trigonal NbGeCSi [P3m1, no. 156] by PET-OMAD-S (machine-learned potential) -> G_Hill 50.00 GPa, VRH-averaged elastic modulus E 132.0 GPa, elastic stiffness coefficient c11 204.0 GPa, elastic stiffness coefficient c12 137.5 GPa, elastic stiffness coefficient c13 46.52 GPa, elastic stiffness coefficient c33 236.2 GPa
fluorite-type PtSn2 [Fm-3m, no. 225], ε_biax = -1.6% in the (001) plane by PET-OMat-S (machine-learned potential) -> frequency of the lowest Γ-point optical mode (negative values denote imaginary frequencies) 119.0 1/cm